First-principles data

When orthorhombic ordered Hg0.6Zn0.4Te [#44] is calculated with GGA-PBEsol, the compression modulus is 45 GPa.
When half-Heusler HfPtGe is calculated with GGA-PBEsol, the compression modulus is 164 GPa.
When monoclinic CsKLi2ZrTe4 [#3] is calculated with HSE, the compression modulus is 12 GPa.
When tetragonal CsNaO [#129] is calculated with DFT-LDA (remark: doubtful: it relaxed to a cell whose proportions differ from the given one's by over 8%), the compression modulus is 32 GPa.
We ran PET-OMat-S (machine-learned potential) on tetragonal NbRh3Ga2 [#123] and found that its compression modulus is 195 GPa.
When Sn2HfTe6 [C2/m] is calculated with rVV10, the compression modulus is 35 GPa.
When orthorhombic LaCuO3 [#40] is calculated with SevenNet-l3i5 (machine-learned potential), the compression modulus is 112 GPa.
We ran r²SCAN on Ca2CrSbO6 [C2/m] and found that its compression modulus is 178 GPa.
When rhombohedral FrBiCl6 [#148] is calculated with PET-MAD-S 1.6 (machine-learned potential), the compression modulus is 14 GPa.
We ran PET-OMAD-S (machine-learned potential) on orthorhombic TiMoN [#31] and found that its compression modulus is 241 GPa.
We ran PET-OMat-S (machine-learned potential) on trigonal InGa5As5Sb [#156] and found that its compression modulus is 53 GPa.
When PdCu2In [P4/mmm] is calculated with GGA-PBEsol, the compression modulus is 148 GPa.
We ran optB88-vdW on LiLaRhSb [F-43m] and found that its compression modulus is 87 GPa.
When orthorhombic TaMo2Cu6Al3 [#65] is calculated with MACE-MPA-0 (machine-learned potential), the compression modulus is 169 GPa.
When tetragonal VNiGa2 [#123] is calculated with PET-OMat-S (machine-learned potential), the compression modulus is 145 GPa.
We ran HSE on orthorhombic CaMgAl [#74] and found that its compression modulus is 41 GPa.
When tetragonal Rb4OCl2 [#139] is calculated with SevenNet-l3i5 (machine-learned potential), the compression modulus is 16 GPa.
When tetragonal TaPt3 [#123] is calculated with HSE, the compression modulus is 255 GPa.
When orthorhombic Co9Al2Ga [#71] is calculated with GGA-PBEsol, the compression modulus is 206 GPa.
When TaWNi [Ima2] is calculated with EAM (force field), the compression modulus is 228 GPa.
When orthorhombic Al4GaP3Se3 [#25] is calculated with GGA-PBEsol, the compression modulus is 57 GPa.
When monoclinic La4Ga2Si5Ge [#5] is calculated with SevenNet-0 (machine-learned potential), the compression modulus is 73 GPa.
We ran PET-OMAD-S (machine-learned potential) on tetragonal LaCu4Ag2 [#139] and found that its compression modulus is 99 GPa.
When YInS2 [R-3m] is calculated with GGA-PBEsol, the compression modulus is 48 GPa.
When cubic NiCuTe [#216] is calculated with SevenNet-l3i5 (machine-learned potential), the compression modulus is 96 GPa.
We ran EAM (force field) on tetragonal Fe2Co2PtNi [#123] and found that its compression modulus is 193 GPa.
When GaAl5PAs5 [P3m1] is calculated with GGA-PBEsol, the compression modulus is 74 GPa.
We ran GGA-PBEsol on orthorhombic IrGaS [#31] and found that its compression modulus is 153 GPa.
We ran HSE on orthorhombic TaNb2 [#63] and found that its compression modulus is 189 GPa.
We ran GGA-PBEsol on tetragonal Be2CuInS4 [#121] and found that its compression modulus is 87 GPa.
When tetragonal Rb2TaSCl5 [#107] is calculated with PET-MAD-S 1.6+D3(BJ) (machine-learned potential), the compression modulus is 18 GPa.
When cubic Sc4RuIr3 [#229] is calculated with r²SCAN, the compression modulus is 175 GPa.